Simulation summary

We ran GGA-PBEsol on rhombohedral AlBN2 (space group No. 160) and found that its cell parameter a is 2.847 Å, its cell parameter along the c axis is 14.02 Å, its volumetric mass density is 3.332 g/cm³ and its average nearest-neighbour interatomic distance is 1.642 Å.
We ran LDA on rhombohedral ZrNb3C4 (space group No. 166) and found that its density of states N(E) averaged over approximately E_F ± 0.2 eV is 0.323 states/eV per atom.